single sulfur atom on the (111) face of silver by r2SCAN+rVV10 → nearest-neighbor Ag distance at the lowest-energy site 2.44 Å, adatom height at the lowest-energy site, relative to the outermost atom of the clean surface 1.72 Å, Bader charge at the preferred adsorption site -0.61 e, absolute value of the Hirshfeld-projected spin moment on the adatom, most stable site 0.00 μB, energy in the hcp hollow less that in the fcc hollow 0.072 eV